DFT results

Crystal, Space group, Theory, Silicon phonon band centre [cm-1], Sulfur phonon band centre [cm-1]
orthorhombic silicon monosulfide, Cmc2₁, r2SCAN+rVV10, 364, 246